DFT results

Q: What does r2SCAN+rVV10 give for orthorhombic YBi2 in Pnma?
A: The states at Fermi level with spin-orbit coupling is 0.47 per eV per atom.

Task: estimate the HSE06 result for triclinic CuAuF5 in P-1.
Answer: calculated least direct gap 3.18 eV and calculated band gap with spin-orbit coupling 3.21 eV

Q: What does r²SCAN give for trigonal TiV3C2As2 in P3m1?
A: The energy of formation is -0.7 eV per atom.

Q: What does r2SCAN+rVV10 give for C8H2O3Br2 in P-1?
A: The electrons per atom (filled shells, Br 4p) is 5.0 and the band centre from the valence band top (filled shells, Br 4p) is -1.95 eV.

Task: estimate the HSE06 result for monoclinic Ba3MgW2O9 in C2.
Answer: sizes of the largest moments within atomic spheres (W) 0.36 μB

Task: estimate the r²SCAN result for Ti6C3ON2 in C2/m (remark: metallic, and in good metals electrons carry most of the heat).
Answer: bulk over shear modulus 1.39, longitudinal sound speed 10.1 km/s, transverse sound speed 6.10 km/s, mean sound speed 6.75 km/s, Debye temperature 937 K and minimum lattice thermal conductivity 2.7 W/(m K)

Q: What does r2SCAN + SOC give for tetragonal RhPt9Sn2 in P4/mmm?
A: The magnetic anisotropy constant is -2.09 MJ/m³, the magnetic anisotropy energy is -2.5 meV per magnetic atom and the spin magnetisation is 0.19 T.

Q: What does r2SCAN + SOC give for cubic TiFe4Al in F-43m?
A: The spin magnetisation is 1.08 T.

Q: What does r²SCAN give for spinel CuIn5S8?
A: The volume is 22 Å³ per atom.

Q: What does r²SCAN give for monoclinic AuAlS2 in C2/c?
A: The volume is 19 Å³ per atom.

Q: What does r²SCAN give for Mg4NiCu2 in R-3m?
A: The elastic constant (C11) is 110 GPa, the elastic constant (C12) is 55.7 GPa, the elastic constant (C13) is 41.3 GPa, the elastic constant (C33) is 100 GPa, the elastic constant (C44) is 33.4 GPa and the elastic constant (C14) is -3.7 GPa.

Q: What does r²SCAN give for tetragonal VW2Mo5 in I4/mmm?
A: The volume is 15 Å³ per atom.

Task: estimate the r²SCAN result for monoclinic Li4GaRhO6 in C2.
Answer: plasma frequency 0.97 eV, rms Fermi velocity 1.28 ×10⁵ m/s, resistivity times mean free path 75.4 ×10⁻¹⁶ Ω m², lowest plasma frequency 0.60 eV, highest plasma frequency 1.14 eV and resistivity times mean free path along best axis 56.7 ×10⁻¹⁶ Ω m²

Q: What does r²SCAN give for MgPd7As2Te2 in I4/mmm?
A: The field gradient Vzz (Mg) is 0.02 ×10²¹ V/m², the field gradient Vzz (As) is -7.56 ×10²¹ V/m², the field gradient's asymmetry (As) is 0.00, the quadrupole coupling size (As) is 56.9 MHz, the highest NQR line (As) is 28.4 MHz and the field gradient Vzz (Te) is -14.6 ×10²¹ V/m².

Task: estimate the r²SCAN result for monoclinic Ag3SbI2F6 in C2/m.
Answer: hole mass (at 2° from the normal to the ab plane) 0.78 m_e, hole mass (along b) 1.0 m_e and hole mass (at 2° from a) 2.7 m_e

Q: What does r²SCAN give for orthorhombic RbBe4(BO3)3 in Pnma?
A: The electrons per atom (filled shells, Rb 4p) is 5.9, the band centre from the valence band top (filled shells, Rb 4p) is -8.58 eV, the electrons per atom (filled shells, B 2p) is 1.1, the band centre from the valence band top (filled shells, B 2p) is -4.44 eV, the electrons per atom (filled shells, O 2p) is 5.0 and the band centre from the valence band top (filled shells, O 2p) is -2.96 eV.

Q: What does HSE06 give for Na4Ni(P2O7)F2 in Imma?
A: The calculated band gap is 6.0 eV.

Q: What does r²SCAN give for tetragonal YScZn2 in P4/mmm?
A: The states at the Fermi level per eV per atom of its element (Y 4d) is 1.32, the states at the Fermi level per eV per atom of its element (Sc 3d) is 1.24 and the states at the Fermi level per eV per atom of its element (Zn 3d) is 0.022.

Q: What does r²SCAN give for tetragonal K2RaNb2O7 in I4/mmm?
A: The electron density of states mass is 1.4 m_e, the effective density of conduction states at 300 K is 4e+19 per cm³, the distance to the next conduction band is 0.03 eV, the hole mass is 2.3 m_e, the hole density of states mass is 5.1 m_e and the effective density of valence states at 300 K is 2.9e+20 per cm³.

Q: What does r²SCAN give for orthorhombic Mg2PuN3 in Pnma?
A: The mean electron mass is 7.90 electron masses.

Task: estimate the r²SCAN result for tetragonal BaAg2Zn4 in I4/mmm (remark: metallic, and in good metals electrons carry most of the heat).
Answer: bulk over shear modulus 2.20, longitudinal sound speed 3.66 km/s, transverse sound speed 1.94 km/s, mean sound speed 2.17 km/s, Debye temperature 241 K and minimum lattice thermal conductivity 0.58 W/(m K)

Q: What does HSE06 give for monoclinic Ca6Se5S in C2/m?
A: The calculated least direct gap is 3.73 eV, the calculated band gap with spin-orbit coupling is 2.88 eV and the calculated least direct gap with spin-orbit coupling is 3.62 eV.

Task: estimate the r²SCAN result for tetragonal Ta2Rh2Au in P4/mbm.
Answer: permittivity at 633 nm (ε1) 5.4 and permittivity at 633 nm (ε2) 18

Q: What does r²SCAN give for orthorhombic NaBa3Gd3Si6O20 in Ama2?
A: The largest spin moment within a sphere is 6.86 μB, the mean spin splitting in the top 1 eV of filled states is 0.004 eV and the mean spin splitting in the bottom 1 eV of empty states is 0.00 eV.

Q: What does r²SCAN give for monoclinic Li2MgTi9O20 in Pm?
A: The volume is 11 Å³ per atom.

Q: What does r2SCAN+rVV10 give for monoclinic K3Pu2ZrSe6 in C2/m?
A: The electrons per atom (filled shells, Se 4p) is 4.7 and the band centre from the Fermi level (filled shells, Se 4p) is -3.55 eV.

Task: estimate the r2SCAN+U result for monoclinic Na3Ba2NpO6 in C2/m.
Answer: field gradient Vzz (Ba) 14.6 ×10²¹ V/m², field gradient's asymmetry (Ba) 0.60, quadrupole coupling size (Ba) 83.0 MHz and highest NQR line (Ba) 43.9 MHz

Q: What does r2SCAN+rVV10 shifted to the HSE06 gap give for orthorhombic UICl2 in Cmcm?
A: The refractive index at 589 nm (along a) is 2.37, the refractive index at 589 nm (along b) is 2.37 and the refractive index at 589 nm (along c) is 2.18.

Task: estimate the r2SCAN shifted to the HSE06 gap result for trigonal Rb3KAg2H6 in P-3m1.
Answer: refractive index at 589 nm (across c) 1.82 and refractive index at 589 nm (along c) 1.77

Task: estimate the r2SCAN+rVV10 result for monoclinic Ag5In2Cl12 in C2/m.
Answer: mean Bader basin volume (Ag) 18.9 Å³, mean Bader basin volume (In) 13.6 Å³ and mean Bader basin volume (Cl) 27.3 Å³

Q: What does r2SCAN+rVV10 give for BiAs3Se6 in P21/m?
A: The bulk modulus is 29 GPa.

Task: estimate the r²SCAN result for hexagonal MoGaAl4 in P6_322.
Answer: permittivity at 633 nm (ε1) 26 and permittivity at 633 nm (ε2) 33